First-principles data

Ba₂FeWO₆ [#139] / r2SCAN+U / formation energy from the elements -2.68 eV atom⁻¹
Mg₂Zr₅O₁₂ [#1] / r2SCAN / formation energy from the elements -3.55 eV atom⁻¹
ScNi5 [P6/mmm] / r2SCAN / formation energy from the elements -0.26 eV atom⁻¹
NiPdHg₄ [#123] / r2SCAN / formation energy from the elements -0.04 eV atom⁻¹